Calculated properties

[r2SCAN+SOC] RuIrF6 (space group R-3): spin magnetization = 0.12 T
[r2SCAN+SOC] intermetallic KEuHgBi (space group #216): spin magnetization = 0.64 T
[r2SCAN+SOC] SrEuSi2N4 (space group I-4): spin magnetization = 0.78 T
[r2SCAN+SOC] intermetallic V4Mn3Co (space group #47): spin magnetization = 0.18 T
[r2SCAN+SOC] rubidium manganese zirconium selenide RbMnZrSe3 (space group #63): spin magnetization = 0.30 T
[r2SCAN+SOC] lanthanum iron silicide La2Fe5Si4 (space group #69): spin magnetization = 0.15 T
[r2SCAN+SOC] L12 Pd3Au (space group Pm-3m): spin magnetization = 0.14 T
[r2SCAN+SOC] intermetallic HfFeAl (space group #74): spin magnetization = 0.35 T